{"formula": "gas-phase reaction InCl2(OSiH3) → InCl2 + OSiH3", "xc": "a collision-limit estimate on CCSD(T)//PBE0-D3(BJ)", "remark": "not checked against measurements", "log10 of an upper bound on the high-pressure rate constant in s⁻¹ (200 °C)": -21.9, "log10 of an upper bound on the high-pressure rate constant in s⁻¹ (300 °C)": -14.8, "log10 of an upper bound on the high-pressure rate constant in s⁻¹ (400 °C)": -9.9}
{"formula": "gas-phase reaction BMe(NH2)2 → B(NH2)2 + Me", "xc": "a collision-limit estimate on PBE0-D3(BJ)", "remark": "not checked against measurements", "log10 of an upper bound on the high-pressure rate constant in s⁻¹ (200 °C)": -28.4, "log10 of an upper bound on the high-pressure rate constant in s⁻¹ (300 °C)": -20.2, "log10 of an upper bound on the high-pressure rate constant in s⁻¹ (400 °C)": -14.4}
{"formula": "gas-phase reaction SF6 → SF5 + F", "xc": "a collision-limit estimate on PBE0-D3(BJ)", "remark": "not checked against measurements", "log10 of an upper bound on the high-pressure rate constant in s⁻¹ (200 °C)": -25.8, "log10 of an upper bound on the high-pressure rate constant in s⁻¹ (300 °C)": -17.9, "log10 of an upper bound on the high-pressure rate constant in s⁻¹ (400 °C)": -12.4}
{"formula": "gas-phase reaction PMe2(OtBu) → PMe2 + OtBu", "xc": "a collision-limit estimate on ωB97M-V//PBE0-D3(BJ)", "remark": "not checked against measurements", "log10 of an upper bound on the high-pressure rate constant in s⁻¹ (200 °C)": -20.0, "log10 of an upper bound on the high-pressure rate constant in s⁻¹ (300 °C)": -13.0, "log10 of an upper bound on the high-pressure rate constant in s⁻¹ (400 °C)": -8.2}
{"formula": "gas-phase reaction WMeF5 → WF5 + Me", "xc": "a collision-limit estimate on CCSD(T)//PBE0-D3(BJ)", "remark": "not checked against measurements", "log10 of an upper bound on the high-pressure rate constant in s⁻¹ (200 °C)": -3.1, "log10 of an upper bound on the high-pressure rate constant in s⁻¹ (300 °C)": 0.6, "log10 of an upper bound on the high-pressure rate constant in s⁻¹ (400 °C)": 3.3}
{"formula": "gas-phase reaction AlF → Al + F", "xc": "a collision-limit estimate on ωB97M-V//PBE0-D3(BJ)", "remark": "not checked against measurements", "log10 of an upper bound on the high-pressure rate constant in s⁻¹ (200 °C)": -59.4, "log10 of an upper bound on the high-pressure rate constant in s⁻¹ (300 °C)": -46.2, "log10 of an upper bound on the high-pressure rate constant in s⁻¹ (400 °C)": -37.0}
{"formula": "gas-phase reaction TaHF4 → TaF4 + H", "xc": "a collision-limit estimate on CCSD(T)//PBE0-D3(BJ)", "remark": "not checked against measurements", "log10 of an upper bound on the high-pressure rate constant in s⁻¹ (200 °C)": -15.4, "log10 of an upper bound on the high-pressure rate constant in s⁻¹ (300 °C)": -9.8, "log10 of an upper bound on the high-pressure rate constant in s⁻¹ (400 °C)": -5.8}
{"formula": "the gas-phase reaction Ni(CO)2 → Ni(CO) + CO", "xc": "a collision-limit estimate on PBE0-D3(BJ)", "remark": "not checked against measurements", "log10 of an upper bound on the high-pressure rate constant in s⁻¹ (200 °C)": -4.1, "log10 of an upper bound on the high-pressure rate constant in s⁻¹ (300 °C)": -0.5, "log10 of an upper bound on the high-pressure rate constant in s⁻¹ (400 °C)": 2.1}
{"formula": "gas-phase reaction Ba(guan)2 → Ba(guan) + guan", "case": "guan: N,N'-diisopropyl-2-dimethylamidoguanidinato", "xc": "a collision-limit estimate on r²SCAN-D4//PBE0-D3(BJ)", "remark": "not checked against measurements", "log10 of an upper bound on the high-pressure rate constant in s⁻¹ (200 °C)": -18.5, "log10 of an upper bound on the high-pressure rate constant in s⁻¹ (300 °C)": -11.6, "log10 of an upper bound on the high-pressure rate constant in s⁻¹ (400 °C)": -6.8}
{"formula": "the gas-phase reaction SiH3Br → SiH2Br + H", "xc": "a collision-limit estimate on ωB97M(2)//PBE0-D3(BJ)", "remark": "not checked against measurements", "log10 of an upper bound on the high-pressure rate constant in s⁻¹ (200 °C)": -25.0, "log10 of an upper bound on the high-pressure rate constant in s⁻¹ (300 °C)": -17.6, "log10 of an upper bound on the high-pressure rate constant in s⁻¹ (400 °C)": -12.4}
{"formula": "gas-phase reaction Pt(CO)3(CNMe) → Pt(CO)3 + CNMe", "case": "CNMe: methyl isocyanide", "xc": "a collision-limit estimate on CCSD(T)//PBE0-D3(BJ)", "remark": "not checked against measurements", "log10 of an upper bound on the high-pressure rate constant in s⁻¹ (200 °C)": 10.0, "log10 of an upper bound on the high-pressure rate constant in s⁻¹ (300 °C)": 11.3, "log10 of an upper bound on the high-pressure rate constant in s⁻¹ (400 °C)": 12.2}
{"formula": "gas-phase reaction [Ca(OEt)2]2 → 2 Ca(OEt)2", "xc": "a collision-limit estimate on ωB97M(2)//PBE0-D3(BJ)", "remark": "not checked against measurements", "log10 of an upper bound on the high-pressure rate constant in s⁻¹ (200 °C)": -5.8, "log10 of an upper bound on the high-pressure rate constant in s⁻¹ (300 °C)": -1.1, "log10 of an upper bound on the high-pressure rate constant in s⁻¹ (400 °C)": 2.3}
{"formula": "gas-phase reaction GeH3(NEt2) → GeH3 + NEt2", "xc": "a collision-limit estimate on ωB97M(2)//PBE0-D3(BJ)", "remark": "not checked against measurements", "log10 of an upper bound on the high-pressure rate constant in s⁻¹ (200 °C)": -14.1, "log10 of an upper bound on the high-pressure rate constant in s⁻¹ (300 °C)": -8.4, "log10 of an upper bound on the high-pressure rate constant in s⁻¹ (400 °C)": -4.4}
{"formula": "gas-phase reaction Zr(MeCp)2Me(OMe) → Zr(MeCp)2Me + OMe", "xc": "a collision-limit estimate on PBE0-D3(BJ)", "remark": "not checked against measurements", "log10 of an upper bound on the high-pressure rate constant in s⁻¹ (200 °C)": -24.9, "log10 of an upper bound on the high-pressure rate constant in s⁻¹ (300 °C)": -17.2, "log10 of an upper bound on the high-pressure rate constant in s⁻¹ (400 °C)": -11.7}
{"formula": "gas-phase reaction GaFCl2 → GaFCl + Cl", "xc": "a collision-limit estimate on ωB97M-V//PBE0-D3(BJ)", "remark": "not checked against measurements", "log10 of an upper bound on the high-pressure rate constant in s⁻¹ (200 °C)": -27.0, "log10 of an upper bound on the high-pressure rate constant in s⁻¹ (300 °C)": -19.3, "log10 of an upper bound on the high-pressure rate constant in s⁻¹ (400 °C)": -13.9}
{"formula": "gas-phase reaction Cr(CO)5(N2) → Cr(CO)5 + N2", "xc": "a collision-limit estimate on ωB97M-V//PBE0-D3(BJ)", "remark": "not checked against measurements", "log10 of an upper bound on the high-pressure rate constant in s⁻¹ (200 °C)": 9.0, "log10 of an upper bound on the high-pressure rate constant in s⁻¹ (300 °C)": 10.5, "log10 of an upper bound on the high-pressure rate constant in s⁻¹ (400 °C)": 11.6}